DFT results

Within RPBE, W is found to have a density of states at the Fermi level of 0.409 states/eV per atom and a mean Fermi velocity of 8.120 10⁵ m/s.

A two-dimensional (2D) nanosheet of ZrPtS₂Se₂ (Pm) (1 monolayer) was studied in HSE06@PBE, where its calculated smallest direct gap equals 1.759 eV.

Within PET-MAD-S 1.6 (machine-learned potential), the (100) surface of Nb₃Mo₄ (C2/m) (slab thickness = 10.1 Å) is found to have a surface energy of 3.0 J/m².

Within DFT (PBE), AgCu₂Sn (Cmcm) (remark: doubtful) is found to have a density of states within about 0.2 eV of the Fermi level of 0.276 states/eV per atom.